Relaxed structures from a DFT study of these cases:
- an O vacancy with added H near the interface of monoclinic HfO2(001) on amorphous SiO2
- an O vacancy near the interface of monoclinic HfO2(001) on amorphous SiO2

They can include metastable forms and reference structures, such as a clean host or a free molecule. Learned potentials proposed many of the starting structures, and made any amorphous part.

A periodic cell (Hf50O177Si39, charge +2), relaxed in HSE06:
266
Lattice="11.4649 0 0 0.1224 11.5557 0 0 0 26.6217" pbc="T T T"
O 10.503 1.803 0.12
O 0.544 4.047 0.065
O 2.892 8.608 0.115
O 7.95 8.803 0.116
O 3.455 11.287 0.117
O 1.192 6.709 0.225
O 6.153 4.107 0.319
O 2.8 2.256 0.542
O 9.65 5.264 0.543
O 0.604 9.276 0.532
O 7.465 0.216 0.648
Hf 5.699 11.364 0.655
O 5.463 6.959 0.801
Hf 3.547 6.74 0.952
Hf 10.01 8.982 0.973
Hf 0.794 2.197 1.222
Hf 7.76 4.456 1.242
Hf 9.137 0.755 1.409
Hf 4.724 3.153 1.389
Hf 0.136 5.556 1.582
Hf 2.411 10.063 1.567
Hf 6.827 7.969 1.674
O 1.196 0.275 1.807
O 8.309 2.653 1.826
O 3.603 4.856 1.777
O 5.836 9.693 1.894
O 10.642 7.326 2.03
O 5.475 1.423 2.386
O 10.139 10.661 2.429
O 7.757 6.135 2.474
O 0.914 3.745 2.555
O 3.284 8.323 2.596
O 8.621 8.64 2.733
O 10.828 1.718 2.75
O 6.312 3.996 2.831
O 1.674 6.245 2.84
O 3.849 10.929 2.821
O 8.159 0.527 3.307
O 3.552 2.817 3.269
O 10.338 5.085 3.25
O 1.257 9.701 3.32
O 5.912 7.556 3.517
Hf 7.142 2.252 3.671
Hf 2.618 4.579 3.688
Hf 9.498 6.933 3.705
Hf 4.834 9.306 3.748
Hf 0.334 11.516 3.658
Hf 3.97 1.013 4.04
Hf 10.857 3.313 4.149
Hf 1.766 7.888 4.145
Hf 8.672 10.267 4.101
Hf 6.329 5.657 4.156
O 1.936 0.759 4.435
O 8.853 3.015 4.518
O 4.327 5.374 4.47
O 6.655 10.013 4.465
O 11.223 7.525 4.605
O 5.862 1.273 5.055
O 1.298 3.58 5.123
O 8.218 5.893 5.132
O 10.553 10.498 5.088
O 3.641 8.202 5.182
O 11.142 1.422 5.345
O 6.595 3.736 5.388
O 2.06 6.015 5.417
O 8.941 8.345 5.392
O 4.367 10.657 5.385
O 8.285 11.253 5.949
O 3.601 1.957 5.974
O 10.493 4.347 5.984
O 1.379 8.872 6.02
O 5.967 6.539 6.071
Hf 1.589 1.681 6.282
Hf 8.475 4.03 6.329
Hf 3.946 6.313 6.331
Hf 6.286 10.935 6.282
Hf 10.846 8.588 6.352
Hf 9.905 0.388 6.713
Hf 5.336 2.708 6.708
Hf 0.76 5.017 6.769
Hf 7.7 7.319 6.784
Hf 3.12 9.609 6.767
O 2.072 11.343 7.042
O 8.964 2.207 7.139
O 4.332 4.468 7.122
O 6.685 9.085 7.115
O 11.33 6.822 7.288
O 6.213 1.008 7.676
O 1.649 3.321 7.729
O 10.886 10.242 7.703
O 8.571 5.644 7.79
O 3.998 7.893 7.783
O 0.097 1.26 7.954
O 7.02 3.609 7.987
O 2.445 5.872 8.001
O 9.356 8.17 8.048
O 4.773 10.489 7.955
O 8.841 0.072 8.536
O 4.38 2.431 8.622
O 11.198 4.699 8.688
O 6.647 7.025 8.72
O 2.099 9.272 8.739
Hf 7.904 1.853 8.891
Hf 3.318 4.119 8.929
Hf 5.662 8.789 8.922
Hf 1.084 11.064 8.886
Hf 10.237 6.494 9.077
Hf 4.701 0.554 9.284
Hf 0.141 2.833 9.365
Hf 7.096 5.181 9.411
Hf 2.457 7.365 9.352
Hf 9.381 9.821 9.352
O 2.686 0.384 9.546
O 7.388 9.567 9.699
O 5.054 4.938 9.837
O 9.615 2.43 9.888
O 0.529 7.202 10.015
O 6.579 0.845 10.275
O 2.041 3.031 10.304
O 11.279 10.045 10.287
O 8.953 5.354 10.386
O 0.433 0.932 10.533
O 7.302 3.295 10.531
O 4.208 7.772 10.475
O 5.151 10.176 10.526
O 2.729 5.504 10.564
O 9.609 7.918 10.746
O 8.97 10.969 11.122
O 4.306 1.428 11.182
O 11.267 3.723 11.31
Hf 2.297 1.083 11.492
O 6.677 6.109 11.533
Hf 9.206 3.642 11.588
Hf 4.686 5.902 11.611
Hf 7.065 10.503 11.561
Hf 6.11 2.209 11.793
Hf 11.392 8.384 11.758
Hf 10.591 0.054 11.874
Hf 1.613 4.403 11.946
O 2.627 10.709 11.856
Hf 3.985 9.387 11.987
O 1.956 7.959 12.29
Hf 8.316 7.067 12.393
O 7.402 8.781 12.356
O 4.896 3.855 12.466
O 9.61 1.665 12.848
O 10.882 9.933 12.79
O 7.174 0.693 12.888
O 2.524 2.795 12.891
O 7.6 3.098 13.032
O 9.425 5.019 13.034
O 5.342 10.583 13.049
O 3.086 5.597 13.051
O 4.306 7.689 13.137
O 0.726 0.69 13.164
O 10.454 7.245 13.198
O 0.6 5.296 13.351
Si 2.786 7.14 13.47
Si 3.979 3.055 13.577
O 4.812 1.623 13.674
Si 8.208 1.73 13.675
Si 10.62 5.734 13.876
Si 5.035 0.071 14.288
O 8.064 6.948 14.348
O 1.549 9.949 14.301
Si 0.784 11.385 14.537
O 2.225 7.5 14.936
O 3.869 3.657 15.016
O 3.845 11.132 15.022
O 10.744 11.118 15.114
O 8.139 1.704 15.285
O 6.148 0.184 15.417
O 10.558 5.386 15.448
Si 1.568 8.873 15.518
O 8.948 9.134 15.53
O 1.489 0.493 15.777
Si 8.242 7.676 15.77
O 11.498 8.71 15.949
Si 10.31 9.827 16.028
Si 6.848 1.375 16.268
Si 2.874 11.169 16.317
O 5.909 2.699 16.389
Si 4.56 3.61 16.485
O 6.806 7.839 16.451
O 2.45 9.629 16.658
O 4.793 5.16 16.815
O 9.101 6.857 16.887
Si 10.338 5.835 17.009
O 3.462 2.97 17.461
O 0.208 6.579 17.517
O 10.164 10.326 17.531
O 3.45 0.339 17.554
O 7.173 0.797 17.727
O 4.598 7.722 17.655
Si 6.107 8.319 17.812
O 6.351 9.904 17.871
Si 4.217 6.17 17.953
O 10.08 4.668 18.138
O 2.639 6.018 18.118
Si 3.078 1.7 18.373
O 1.512 1.659 18.707
Si 7.018 11.088 18.747
Si 1.219 6.393 18.761
Si 10.04 10.598 19.109
O 6.665 7.705 19.213
O 4.971 5.691 19.29
O 8.448 10.722 19.42
O 10.729 0.383 19.451
Si 10.728 4.385 19.64
O 1.323 7.746 19.61
O 4.004 1.767 19.671
O 0.657 5.206 19.696
Si 0.382 1.465 19.857
O 10.735 9.393 19.94
O 5.906 11.372 19.872
O 11.042 2.846 19.951
Si 6.149 6.445 20.085
O 7.376 5.447 20.326
Si 0.721 8.929 20.504
O 1.803 10.143 20.464
Si 4.806 0.803 20.687
O 9.787 4.858 20.867
O 1.157 1.011 21.224
O 5.843 1.707 21.511
Si 8.339 4.99 21.537
O 5.484 6.827 21.52
O 3.653 0.03 21.55
Si 2.179 11.251 21.599
O 5.245 4.186 21.995
O 7.768 3.569 22.134
O 0.563 8.471 22.054
Si 6.266 2.987 22.373
Si 5.052 5.685 22.582
O 8.32 6.148 22.696
O 1.713 10.604 23.034
O 3.559 5.799 23.124
Si 0.763 9.314 23.416
O 6.07 2.45 23.902
O 6.019 5.804 23.873
Si 7.418 6.564 23.989
O 10.792 9.771 23.981
O 10.15 0.662 24.349
O 7.151 8.129 24.255
O 11.247 2.949 24.43
O 1.723 4.637 24.373
O 8.295 10.384 24.513
O 3.541 1.389 24.604
Si 3.233 5.133 24.567
O 1.359 8.391 24.607
O 10.729 5.465 24.776
Si 9.822 10.73 24.815
Si 4.821 2.392 24.899
O 4.147 3.845 24.954
Si 0.348 4.32 25.072
Si 11.104 1.58 25.219
O 8.16 5.988 25.318
Si 7.295 9.371 25.289
O 1.141 1.059 25.715
O 3.46 6.171 25.728
O 5.96 10.149 25.718
Si 9.697 6.172 25.786
Si 2.781 1.06 25.996
O 10.157 7.676 26.036
Si 1.396 8.188 26.2
O 5.22 1.782 26.375
O 9.98 10.731 26.44

A periodic cell (Hf50O177Si39), relaxed in HSE06:
266
Lattice="11.4649 0 0 0.1224 11.5557 0 0 0 26.6217" pbc="T T T"
O 10.496 1.835 0.106
O 0.519 4.091 0.057
O 2.879 8.658 0.119
O 7.934 8.835 0.106
O 3.454 11.338 0.104
O 1.183 6.745 0.234
O 6.151 4.167 0.318
O 2.781 2.311 0.521
O 9.619 5.311 0.515
O 0.585 9.317 0.531
O 7.455 0.26 0.629
Hf 5.689 11.409 0.671
O 5.445 7.024 0.775
Hf 3.536 6.79 0.962
Hf 9.991 9.024 0.98
Hf 0.78 2.243 1.222
Hf 7.75 4.499 1.257
Hf 9.12 0.803 1.414
Hf 4.72 3.204 1.402
Hf 0.114 5.597 1.589
Hf 2.4 10.113 1.571
Hf 6.809 8.008 1.684
O 1.191 0.329 1.791
O 8.298 2.693 1.817
O 3.603 4.909 1.767
O 5.834 9.745 1.894
O 10.617 7.364 2.016
O 5.461 1.457 2.377
O 10.117 10.702 2.41
O 0.893 3.788 2.542
O 7.731 6.181 2.467
O 3.272 8.364 2.591
O 10.809 1.756 2.73
O 8.604 8.682 2.73
O 6.29 4.03 2.83
O 1.657 6.28 2.832
O 3.84 10.967 2.811
O 3.529 2.86 3.236
O 10.306 5.127 3.224
O 8.137 0.57 3.296
O 1.228 9.746 3.274
O 5.881 7.597 3.504
Hf 0.194 0.01 3.656
Hf 7.124 2.297 3.691
Hf 2.607 4.63 3.698
Hf 9.481 6.981 3.719
Hf 4.822 9.356 3.764
Hf 3.957 1.062 4.043
Hf 10.842 3.362 4.149
Hf 1.752 7.944 4.142
Hf 8.648 10.312 4.111
Hf 6.302 5.701 4.178
O 1.922 0.78 4.427
O 8.836 3.058 4.498
O 4.305 5.415 4.477
O 6.64 10.042 4.469
O 11.209 7.569 4.587
O 5.846 1.323 5.05
O 1.287 3.649 5.091
O 8.198 5.947 5.113
O 10.529 10.564 5.068
O 3.627 8.258 5.181
O 11.128 1.475 5.314
O 6.578 3.78 5.379
O 2.053 6.092 5.412
O 8.941 8.402 5.388
O 4.367 10.724 5.377
O 3.577 2.05 5.906
O 10.479 4.402 5.945
O 1.347 9.012 5.917
O 8.26 11.302 5.941
O 5.946 6.594 6.066
Hf 1.572 1.745 6.273
Hf 8.459 4.071 6.328
Hf 6.267 10.962 6.313
Hf 3.917 6.373 6.376
Hf 10.838 8.651 6.357
Hf 9.882 0.436 6.72
Hf 5.298 2.742 6.723
Hf 0.751 5.089 6.772
Hf 7.681 7.382 6.804
Hf 3.088 9.664 6.771
O 8.94 2.244 7.117
O 4.326 4.515 7.109
O 6.685 9.14 7.12
O 2.163 11.478 7.102
O 11.323 6.895 7.25
O 6.181 1.043 7.68
O 1.618 3.376 7.684
O 10.874 10.302 7.687
O 8.549 5.675 7.751
O 3.991 7.967 7.791
O 0.082 1.306 7.879
O 6.997 3.631 7.958
O 2.437 5.933 8.022
O 4.764 10.512 7.981
O 9.354 8.221 8.062
O 1.964 9.289 8.503
O 8.832 0.111 8.551
O 4.242 2.403 8.575
O 11.124 4.745 8.587
O 6.667 7.078 8.689
Hf 7.863 1.882 8.891
Hf 3.305 4.22 8.929
Hf 1.051 11.12 8.887
Hf 5.649 8.831 8.996
Hf 10.244 6.555 9.068
Hf 4.688 0.555 9.34
Hf 0.072 2.897 9.299
Hf 7.103 5.223 9.373
Hf 9.407 9.873 9.436
Hf 2.49 7.567 9.45
O 5.094 4.941 9.741
O 7.397 9.58 9.729
O 2.695 0.129 9.79
O 9.562 2.515 9.819
O 0.54 7.062 9.974
O 1.946 3.197 10.24
O 6.578 0.855 10.277
O 8.964 5.399 10.344
O 11.321 10.089 10.289
O 0.355 1.06 10.395
O 4.405 7.753 10.415
O 7.26 3.342 10.509
O 2.852 5.573 10.609
O 5.116 10.202 10.621
O 9.696 7.936 10.782
O 4.294 1.527 11.13
O 2.136 8.853 11.095
O 11.204 3.858 11.216
O 9.034 10.884 11.211
Hf 2.228 1.399 11.355
Hf 9.164 3.716 11.5
Hf 4.768 5.893 11.543
O 6.757 6.142 11.451
Hf 7.08 10.479 11.585
Hf 6.106 2.197 11.834
Hf 0.153 8.229 11.778
Hf 1.478 4.638 11.971
Hf 10.984 11.438 12.013
Hf 3.791 9.275 12.101
O 5.077 3.96 12.408
Hf 8.386 7.089 12.399
O 7.364 8.775 12.432
O 1.273 0.344 12.642
O 1.557 6.794 12.59
O 2.534 2.994 12.735
O 7.121 0.58 12.902
O 7.789 2.903 12.933
O 11.084 9.728 12.877
O 9.746 1.296 13.047
O 9.281 4.98 13.047
O 4.175 7.447 12.954
O 4.905 10.767 13.123
O 10.497 7.042 13.171
O 3.295 5.226 13.29
Si 3.919 3.441 13.498
Si 8.271 1.515 13.647
O 4.819 1.895 13.569
O 0.412 4.737 13.608
Si 2.808 6.768 13.626
O 2.475 9.289 13.67
Si 10.542 5.553 13.915
Si 4.679 0.376 14.242
O 8.044 6.924 14.357
O 3.242 0.391 14.947
O 3.793 3.57 15.074
O 2.476 7.252 15.126
Si 2.009 8.849 15.149
O 8.013 1.571 15.244
O 5.779 0.291 15.422
O 10.446 11.206 15.38
O 10.368 5.338 15.506
O 0.435 8.929 15.499
O 9.235 8.883 15.58
Si 11.198 1.022 15.715
Si 8.26 7.599 15.791
Si 10.558 9.699 15.988
Si 6.7 1.37 16.204
O 1.079 0.308 16.335
O 2.787 9.734 16.263
Si 2.718 11.351 16.297
O 5.935 2.792 16.411
O 6.822 7.985 16.394
Si 4.548 3.634 16.48
O 4.74 5.21 16.756
O 8.885 6.687 17
Si 10.188 5.746 17.056
O 11.501 6.571 17.533
O 3.383 0.365 17.584
O 3.521 3.03 17.554
O 4.567 7.738 17.599
O 10.559 9.858 17.599
O 7.079 0.787 17.658
Si 6.07 8.341 17.761
Si 4.143 6.199 17.894
O 6.246 9.924 17.907
O 2.557 6.071 18.067
O 10.018 4.548 18.168
Si 3.123 1.736 18.412
Si 1.118 6.364 18.715
Si 7.041 11.086 18.685
O 1.567 1.82 18.792
Si 10.162 10.493 19.018
O 6.631 7.681 19.147
O 10.827 0.342 19.219
O 4.889 5.708 19.241
O 8.55 10.685 19.15
O 0.629 5.124 19.636
O 1.19 7.687 19.618
O 4.092 1.729 19.682
Si 10.694 4.308 19.652
Si 0.39 1.433 19.826
O 6.074 11.388 19.944
O 10.975 2.767 20.023
Si 6.096 6.433 20.021
O 10.723 9.468 20.14
O 7.323 5.431 20.284
O 1.865 10.029 20.473
Si 0.712 8.881 20.558
Si 4.876 0.767 20.701
O 9.759 4.852 20.86
O 1.133 0.894 21.181
Si 8.299 5.016 21.502
O 5.446 6.825 21.464
O 3.81 11.529 21.512
O 5.833 1.697 21.591
Si 2.215 11.179 21.57
O 5.213 4.194 21.995
O 7.741 3.605 22.133
O 0.599 8.412 22.105
Si 6.247 3.013 22.396
Si 5.027 5.707 22.556
O 8.281 6.207 22.628
O 1.752 10.574 23.023
O 3.542 5.835 23.115
Si 0.776 9.312 23.432
O 6.007 5.853 23.832
O 6.08 2.519 23.939
Si 7.403 6.621 23.944
O 10.806 9.81 23.961
O 7.125 8.181 24.231
O 10.148 0.693 24.334
O 11.234 2.988 24.422
O 1.715 4.67 24.373
O 8.301 10.405 24.495
O 3.545 1.447 24.601
Si 3.219 5.186 24.571
O 1.356 8.403 24.628
O 10.726 5.512 24.76
Si 9.827 10.758 24.804
Si 4.817 2.453 24.92
O 4.142 3.906 24.955
Si 0.334 4.36 25.069
Si 11.098 1.614 25.21
O 8.165 6.039 25.251
Si 7.285 9.413 25.285
O 1.138 1.089 25.681
O 3.439 6.233 25.72
O 5.958 10.204 25.709
Si 9.686 6.222 25.764
Si 2.773 1.109 25.989
O 10.147 7.724 26.018
Si 1.383 8.225 26.221
O 5.212 1.839 26.388
O 9.977 10.762 26.423

A periodic cell (Hf50O177Si39, charge -1, net moment 1 μB), relaxed in HSE06:
266
Lattice="11.4649 0 0 0.1224 11.5557 0 0 0 26.6217" pbc="T T T"
O 10.496 1.83 0.138
O 0.53 4.082 0.073
O 2.856 8.644 0.093
O 7.926 8.831 0.131
O 3.45 11.327 0.115
O 1.155 6.741 0.205
O 6.153 4.157 0.337
O 2.776 2.298 0.535
O 9.614 5.293 0.528
O 0.572 9.306 0.513
O 7.447 0.251 0.647
Hf 5.679 11.405 0.711
O 5.421 7.025 0.788
Hf 3.512 6.78 0.973
Hf 9.985 9.008 0.997
Hf 0.78 2.221 1.254
Hf 7.752 4.475 1.283
Hf 9.113 0.781 1.442
Hf 4.719 3.192 1.42
Hf 0.112 5.584 1.602
Hf 2.388 10.089 1.572
Hf 6.798 7.986 1.706
O 1.187 0.309 1.808
O 8.299 2.671 1.841
O 3.6 4.892 1.774
O 5.838 9.73 1.914
O 10.608 7.344 2.022
O 5.452 1.436 2.38
O 10.111 10.677 2.423
O 7.722 6.157 2.482
O 0.889 3.768 2.563
O 3.263 8.349 2.577
O 8.597 8.655 2.749
O 10.81 1.727 2.767
O 6.286 4.002 2.85
O 1.663 6.263 2.822
O 3.833 10.946 2.816
O 10.307 5.101 3.239
O 8.128 0.541 3.316
O 3.525 2.838 3.255
O 1.22 9.72 3.278
O 5.87 7.57 3.518
Hf 7.118 2.272 3.721
Hf 2.595 4.605 3.72
Hf 9.471 6.953 3.742
Hf 0.311 11.536 3.69
Hf 4.812 9.335 3.781
Hf 3.943 1.036 4.069
Hf 8.638 10.282 4.142
Hf 10.838 3.335 4.186
Hf 6.296 5.673 4.206
Hf 1.74 7.919 4.155
O 1.913 0.752 4.448
O 8.833 3.02 4.523
O 4.3 5.378 4.489
O 6.629 10.012 4.49
O 11.2 7.542 4.589
O 5.837 1.294 5.059
O 1.286 3.615 5.119
O 8.194 5.913 5.133
O 10.521 10.535 5.081
O 3.611 8.232 5.171
O 11.129 1.441 5.372
O 6.577 3.745 5.403
O 2.041 6.054 5.417
O 8.933 8.367 5.407
O 4.356 10.697 5.388
O 3.57 1.999 5.938
O 1.331 8.963 5.929
O 10.47 4.354 5.973
O 8.254 11.26 5.969
O 5.933 6.558 6.081
Hf 1.568 1.692 6.33
Hf 6.253 10.929 6.348
Hf 8.452 4.019 6.368
Hf 3.901 6.32 6.396
Hf 10.825 8.598 6.389
Hf 9.876 0.385 6.768
Hf 5.296 2.705 6.759
Hf 0.75 5.028 6.812
Hf 7.67 7.339 6.837
Hf 3.07 9.631 6.783
O 8.929 2.192 7.146
O 4.312 4.471 7.131
O 6.677 9.103 7.141
O 2.123 11.425 7.113
O 11.288 6.823 7.246
O 6.177 1.002 7.691
O 1.623 3.308 7.727
O 10.851 10.243 7.699
O 8.543 5.622 7.777
O 3.965 7.928 7.769
O 0.07 1.238 7.987
O 6.992 3.585 7.991
O 2.424 5.871 8.032
O 4.739 10.477 7.994
O 9.331 8.167 8.083
O 1.951 9.25 8.51
O 8.811 0.052 8.589
O 4.262 2.374 8.604
O 11.136 4.661 8.621
O 6.667 7.033 8.706
Hf 7.858 1.833 8.933
Hf 3.292 4.152 8.985
Hf 5.624 8.787 9.015
Hf 1.029 11.058 8.958
Hf 10.211 6.47 9.091
Hf 4.623 0.521 9.388
Hf 0.104 2.834 9.401
Hf 7.099 5.178 9.431
Hf 2.479 7.513 9.444
Hf 9.348 9.804 9.474
O 2.634 0.172 9.784
O 5.087 4.891 9.772
O 7.34 9.546 9.786
O 9.581 2.445 9.851
O 0.513 7.02 9.932
O 6.538 0.816 10.295
O 1.98 3.085 10.316
O 4.391 7.671 10.343
O 11.237 10.056 10.299
O 8.964 5.331 10.389
O 7.293 3.277 10.534
O 0.369 0.921 10.603
O 2.82 5.518 10.621
O 5.055 10.176 10.621
O 9.658 7.88 10.771
O 2.095 8.797 11.066
O 4.245 1.486 11.184
O 11.209 3.823 11.256
O 8.967 10.836 11.285
O 6.733 6.105 11.469
Hf 2.189 1.198 11.625
Hf 9.169 3.577 11.601
Hf 4.729 5.916 11.553
Hf 0.137 8.152 11.734
Hf 6.983 10.441 11.669
Hf 6.063 2.19 11.822
Hf 1.493 4.55 12.012
Hf 3.666 9.445 12.105
Hf 10.804 11.395 12.086
O 5.027 3.946 12.379
Hf 8.389 7.031 12.397
O 7.385 8.723 12.43
O 1.524 6.751 12.558
O 9.584 1.599 12.776
O 2.546 2.922 12.829
O 11.134 9.657 12.826
O 7.131 0.62 12.921
O 4.085 7.502 12.915
O 7.593 3.017 13.036
O 0.838 0.705 13.138
O 9.289 4.911 13.1
O 10.49 6.988 13.14
O 5.168 10.696 13.127
O 3.29 5.228 13.308
Si 3.948 3.412 13.518
Si 8.207 1.641 13.649
O 4.881 1.881 13.597
O 0.431 4.716 13.644
Si 2.769 6.771 13.598
O 2.42 9.403 13.684
Si 10.553 5.523 13.931
Si 4.856 0.333 14.218
O 8.118 6.968 14.38
O 10.536 11.338 14.739
O 3.382 0.251 14.815
Si 0.119 1.149 14.818
O 3.864 3.579 15.091
O 2.382 7.292 15.075
Si 1.929 8.89 15.13
O 8.085 1.609 15.262
O 9.174 9.139 15.422
O 5.881 0.302 15.462
O 10.399 5.397 15.538
O 0.355 9.022 15.452
Si 8.342 7.776 15.741
Si 10.53 9.998 15.68
O 1.109 0.331 15.933
Si 2.71 11.347 16.141
Si 6.781 1.402 16.233
O 2.731 9.727 16.269
O 6.004 2.815 16.437
O 6.894 8.055 16.394
Si 4.618 3.654 16.491
O 4.83 5.229 16.754
O 9.078 6.978 16.973
Si 10.275 5.908 17.056
O 10.47 10.398 17.263
O 3.324 0.414 17.437
O 0.169 6.659 17.528
O 3.58 3.071 17.567
O 4.631 7.754 17.582
O 7.131 0.831 17.699
Si 6.123 8.383 17.753
Si 4.221 6.215 17.884
O 6.257 9.97 17.915
O 2.642 6.051 18.061
O 10.032 4.747 18.203
Si 3.122 1.738 18.334
O 1.575 1.848 18.74
Si 1.226 6.418 18.72
Si 7.085 11.108 18.696
Si 10.2 10.627 18.823
O 8.595 10.687 19.126
O 4.956 5.737 19.242
O 6.671 7.73 19.154
O 10.819 0.428 19.301
O 4.097 1.64 19.598
O 1.394 7.731 19.629
Si 10.726 4.423 19.66
O 0.669 5.226 19.666
O 10.85 9.437 19.728
Si 0.417 1.52 19.811
O 11.025 2.874 19.983
Si 6.138 6.484 20.033
O 6.134 11.386 19.98
O 7.367 5.489 20.308
Si 0.765 8.963 20.43
O 1.883 10.144 20.428
Si 4.897 0.77 20.677
O 9.793 4.9 20.902
O 1.185 1.004 21.172
O 3.714 0.015 21.535
O 5.83 1.762 21.529
Si 8.326 5.052 21.53
O 5.461 6.864 21.471
Si 2.228 11.261 21.558
O 5.217 4.234 21.985
O 0.508 8.562 21.991
O 7.743 3.641 22.145
Si 6.244 3.045 22.382
Si 5.029 5.74 22.554
O 8.296 6.233 22.665
O 1.737 10.624 22.994
O 3.542 5.854 23.116
Si 0.745 9.365 23.378
O 6.004 5.869 23.837
O 6.057 2.512 23.912
O 10.784 9.847 23.947
Si 7.401 6.63 23.973
O 7.118 8.186 24.262
O 10.12 0.712 24.368
O 11.243 2.981 24.446
O 1.708 4.679 24.37
O 8.282 10.412 24.519
O 3.531 1.442 24.61
Si 3.217 5.188 24.566
O 1.319 8.43 24.576
O 10.715 5.496 24.776
Si 9.808 10.77 24.823
Si 4.808 2.446 24.916
O 4.138 3.903 24.935
Si 0.338 4.358 25.088
Si 11.094 1.613 25.241
O 8.152 6.029 25.276
Si 7.273 9.418 25.319
O 1.13 1.07 25.698
O 3.434 6.224 25.724
O 5.943 10.202 25.736
Si 9.677 6.209 25.782
Si 2.768 1.098 26.003
O 10.128 7.716 26.021
Si 1.361 8.221 26.181
O 5.208 1.839 26.385
O 9.967 10.754 26.439
